Computed values

compound, case, functional, remark, "kinetic isotope effect on the forward rate, hydrogen over deuterium (at 125 °C)", "kinetic isotope effect on the forward rate, hydrogen over deuterium (at 400 °C)"
near-interface Ga dangling bond with three N back-bonds at SiO2/GaN(1-100), "0.7 Å into the GaN from interface 1, total charge +1, reaction: Ga-H + H on an anion → bare Ga + H2", r²SCAN + harmonic transition-state theory, "one path at one site in one model; the H2 is bound to the site; only H's modes are counted, with one too many at the saddle; no tunnelling; not checked against measurements", 1.5, 1.2